Simulation summary

Within DFT (PBEsol), NbFePtPd (I$\bar{4}$m2) is found to have a net magnetic moment μ of 0.45 Bohr magnetons per atom.